ordered Mg0.2Hg0.8S in I-4m2 by r2SCAN+rVV10 → hole mass (in the ab plane) 0.63 m_e, hole mass (along c) 1.7 m_e
Y-114 in Cc by r2SCAN+U → hole mass (at 7° from the normal to the bc plane) 2.2 m_e, hole mass (at 7° from c) 7.5 m_e, hole mass (along b) 21 m_e